Computed values

K<sub>2</sub>FeRuO<sub>6</sub> (space group R-3m), (2,2) superlattice by r2SCAN -> enthalpy of formation -1.4 eV per atom
CuHg<sub>2</sub>GaS<sub>4</sub> (space group I-42m) by SevenNet-0 (machine-learned potential) -> elastic stiffness constant C<sub>44</sub> 27.29 GPa, maximum zone-centre phonon frequency ω<sub>max</sub> of the modelled cell 294.3 cm-1, polycrystalline Poisson's ratio ν (Hill average) 0.351, aggregate compressional wave velocity V<sub>P</sub> 3.751 km s⁻¹, aggregate shear-wave velocity V<sub>S</sub> 1.798 km s⁻¹, Debye characteristic temperature from elastic data 212.4 K